With GGA-PBEsol, we obtain for PbZnSe2 in R-3m (-2.4% biaxial strain in the (0001) plane) (remark: without LO-TO splitting) a highest phonon wavenumber at q = 0 (without LO–TO splitting) of 167 cm^-1.

With r²SCAN, we obtain for MnPt<sub>2</sub>Co in P3m1, #156 (remark: not the ground state) a density of states N(E) averaged over approximately E<sub>F</sub> ± 0.2 eV of 0.432 states/eV per atom, an average band velocity magnitude at E<sub>F</sub> of 6.216 10⁵ m/s, a spin polarization near the Fermi level of -4.80 % and a largest atomic spin magnetic moment of 3.608 μB.

With GGA-PBEsol, we obtain for Na<sub>2</sub>H<sub>2</sub>OS in Pm, #6 (ε_[001] = +1.6%, uniaxial) a volume per atom of 13.9 Å³ per atom.

With GGA-PBEsol, we obtain for GaAlCO in P63mc (remark: doubtful) a mean electronic dielectric constant ε<sub>∞</sub> of 6.900 and a long-wavelength refractive index n<sub>∞</sub> averaged over polarisation directions of 2.627.